According to r2SCAN, Co₅Ir (space group C2/m) has a stiffness coefficient c44 of 156 GPa, a stiffness coefficient c55 of 91.9 GPa, a stiffness coefficient c66 of 153 GPa, a stiffness coefficient c15 of 43.2 GPa, a stiffness coefficient c25 of -2.8 GPa and a stiffness coefficient c35 of -45.8 GPa.